Calculated properties

[r²SCAN+rVV10] BiC3N3H6S6 (space group P-1): electron mass (at 2° from a) = 0.59 m_e, electron mass (at 13° from the normal to the ab plane) = 4.4 m_e, electron mass (at 14° from b) = 7.6 m_e
[r2SCAN meta-GGA] Ac1 O8 P2 Sc1 (space group P-3m1, trigonal): electron mass (in the ab plane) = 0.95 m_e, electron mass (along c) = 2.4 m_e
[r2SCAN meta-GGA] NaFeGaH6 (space group P312): electron mass (in the ab plane) = 0.99 m_e, electron mass (along c) = 1.2 m_e
[r2SCAN meta-GGA] Ag1 F6 Li1 Zn2 (space group C2/c, monoclinic): electron mass (along b) = 0.56 m_e, electron mass (across that direction) = 0.58 m_e
[r²SCAN+U] SrFeIrO6 (space group P312): electron mass (in the ab plane) = 3.3 m_e, electron mass (along c) = 35 m_e
[r²SCAN+rVV10] C8H12S2 (space group Cmce, orthorhombic): electron mass (along a) = 0.69 m_e, electron mass (along c) = 1.8 m_e, electron mass (along b) = 2.1 m_e
[r²SCAN+rVV10] C9H10N4O3 (space group P-1, triclinic): electron mass (at 15° from a) = 2.6 m_e, electron mass (at 2° from [111]) = 7.8 m_e
[r²SCAN+rVV10] C6H7ClN2O3 (space group P21/c, monoclinic): electron mass (along b) = 6.6 m_e, electron mass (at 5° from [101]) = 15 m_e
[r²SCAN+U] As2 Fe1 O8 Y1 (space group I-4m2, tetragonal): electron mass (in the ab plane) = 39 m_e, electron mass (along c) = 17 m_e
[r2SCAN meta-GGA] As4 Si1 Sn1 Zn2 (space group I-4, tetragonal): electron mass (in the ab plane) = 0.073 m_e, electron mass (along c) = 0.099 m_e
[r2SCAN meta-GGA] C2 Cs1 Cu1 (space group P42/mmc, tetragonal): electron mass (in the ab plane) = 0.47 m_e, electron mass (along c) = 0.49 m_e
[r²SCAN+rVV10] Mg1 Se1 (space group Pmmn, orthorhombic): electron mass (along b) = 0.23 m_e, electron mass (along a) = 0.24 m_e, electron mass (along c) = 0.26 m_e
[r2SCAN meta-GGA] Ca1 O5 Ti2 (space group Cmcm, orthorhombic): electron mass (along a) = 1.4 m_e, electron mass (along c) = 2.5 m_e, electron mass (along b) = 28 m_e
[r²SCAN+rVV10] Cd2 Hg1 Mg1 S4 (space group I-42m, tetragonal): electron mass (in the ab plane) = 0.19 m_e, electron mass (along c) = 0.20 m_e
[r²SCAN+rVV10] Bi3 K3 S8 Zr1 (space group R-3m, rhombohedral): electron mass (in the ab plane) = 0.31 m_e, electron mass (along c) = 6.8 m_e
[r2SCAN meta-GGA] LiCa2Fe2N3 (space group C2/c): electron mass (at 14° from [101]) = 0.56 m_e, electron mass (at 14° from [10−1]) = 3.0 m_e, electron mass (along b) = 4.2 m_e
[r²SCAN+rVV10] Ag1 Br6 K2 Tl3 (space group C2/m, monoclinic): electron mass (at 4° from a) = 0.34 m_e, electron mass (along b) = 0.35 m_e, electron mass (at 4° from the normal to the ab plane) = 0.48 m_e
[r²SCAN+rVV10] Br2 Cl4 Pu1 Rb2 (space group C2/m, monoclinic): electron mass (at 20° from the normal to the ab plane) = 9.3 m_e, electron mass (along b) = 27 m_e
[r2SCAN meta-GGA] Cu3 O8 P2 (space group R3, rhombohedral): electron mass (in the ab plane) = 41 m_e, electron mass (along c) = 18 m_e
[r²SCAN+rVV10] As4 Ba2 Sr3 (space group P21/c, monoclinic): electron mass (along b) = 0.58 m_e, electron mass (at 12° from c) = 0.96 m_e, electron mass (at 12° from the normal to the bc plane) = 3.7 m_e
[r2SCAN meta-GGA] Ag1 F6 Na5 (space group C2/m, monoclinic): electron mass (along b) = 0.61 m_e, electron mass (across that direction) = 0.62 m_e
[r²SCAN+rVV10] Cl6 Pt1 Zn1 (space group C2, monoclinic): electron mass (at 7° from [101]) = 1.2 m_e, electron mass (along b) = 4.4 m_e, electron mass (at 7° from [10−1]) = 16 m_e
[r²SCAN+rVV10] Ag2 Mn1 P2 S6 (space group C2/c, monoclinic): electron mass (along b) = 0.34 m_e, electron mass (along a) = 0.43 m_e, electron mass (normal to the ab plane) = 9.2 m_e
[r²SCAN+rVV10] C10H10N12O2Zn (space group P21/c, monoclinic): electron mass (at 8° from the normal to the ab plane) = 2.3 m_e, electron mass (at 8° from a) = 6.5 m_e, electron mass (along b) = 10 m_e
[r2SCAN meta-GGA] Ca2YTcO6 (space group P21/c): electron mass (at 22° from [101]) = 2.7 m_e, electron mass (along b) = 6.3 m_e, electron mass (at 14° from [10−1]) = 12 m_e
[r2SCAN meta-GGA] In2 O6 Ti1 Zn1 (space group R3, rhombohedral): electron mass (in the ab plane) = 0.34 m_e, electron mass (along c) = 0.67 m_e
[r²SCAN+rVV10] Al1 Br3 N1 S1 (space group P21/c, monoclinic): electron mass (at 5° from a) = 7.8 m_e, electron mass (at 5° from the normal to the ab plane) = 16 m_e, electron mass (along b) = 30 m_e
[r2SCAN meta-GGA] Cd(BF4)F (space group C2/c): electron mass (along c) = 0.56 m_e, electron mass (normal to the bc plane) = 0.70 m_e, electron mass (along b) = 0.84 m_e
[r²SCAN+rVV10] C10H8F2O2 (space group P-1, triclinic): electron mass (at 4° from b) = 4.7 m_e, electron mass (at 6° from c) = 18 m_e, electron mass (at 4° from the normal to the bc plane) = 48 m_e
[r2SCAN meta-GGA] Ba1 Cu1 F7 Mg1 (space group P21/c, monoclinic): electron mass (along a) = 21 m_e
[r2SCAN meta-GGA] Al2 Ge2 O8 Sr1 (space group C2/c, monoclinic): electron mass (at 12° from [10−1]) = 0.46 m_e, electron mass (across that direction) = 0.45 m_e
[r2SCAN meta-GGA] Ge1 Lu2 O5 (space group C2/c, monoclinic): electron mass (at 14° from the normal to the bc plane) = 0.40 m_e, electron mass (along b) = 0.43 m_e, electron mass (at 14° from c) = 0.46 m_e